Computed values

| compound | symmetry | method | result | experimental value |
|---|---|---|---|---|
| BaCa3Al8 | P3m1 | r2SCAN | density of states within about 0.4 eV of the Fermi level 0.435 states/eV per atom | - |
| Ti2MoNi | Cmmm | HISS | density of states within about 0.4 eV of the Fermi level 0.567 states/eV per atom | - |
| Au | #225 | PBEsol | density of states within about 0.4 eV of the Fermi level 0.285 states/eV per atom; Drude plasma energy (mean over directions) 8.930 eV; resistivity times mean free path, ρλ (mean over directions) 8.359 10⁻¹⁶ Ω m² | plasma energy = 8.89 eV (Drude fit to optical data) |
| ordered Mg0.5Zn0.5Hf1.25Zr0.75 | #44 | HSEsol | density of states within about 0.4 eV of the Fermi level 0.560 states/eV per atom | - |
| TaPt2S3Se3 | Cm | rVV10 | density of states within about 0.4 eV of the Fermi level 0.434 states/eV per atom; shear modulus (Hill average) 21.26 GPa; Young's modulus (Hill average) 54.53 GPa; Poisson's ratio (Hill average) 0.282 | - |
| BaMgN4 | C2 | MS-PBEl | density of states within about 0.4 eV of the Fermi level 0.533 states/eV per atom | - |
| Ba3Pd3Zn3GaSi2 | Cm | PBEsol | density of states within about 0.4 eV of the Fermi level 0.580 states/eV per atom | - |
| C1 Si11 | #156 | optB88-vdW | density of states within about 0.4 eV of the Fermi level 0.072 states/eV per atom | - |
| C1 Hf1 Mo1 N2 Zr1 | #63 | HLE17 | density of states within about 0.4 eV of the Fermi level 0.603 states/eV per atom | - |
| Ca1 Zn1 | #221 | PBEsol+SOC | density of states within about 0.4 eV of the Fermi level 0.665 states/eV per atom | - |
| Hf1 Rh2 Ta1 | #2 | r2SCAN | density of states within about 0.4 eV of the Fermi level 0.590 states/eV per atom; shear modulus (Hill average) 51.15 GPa; Young's modulus (Hill average) 142.0 GPa; highest zone-centre vibration of the computed cell 211.1 cm⁻¹; Poisson's ratio (Hill average) 0.388; longitudinal speed of sound in a polycrystal 4.479 km/s | - |
| ordered PtTe0.5S0.5Se | #12 | LDA | density of states within about 0.4 eV of the Fermi level 0.286 states/eV per atom | - |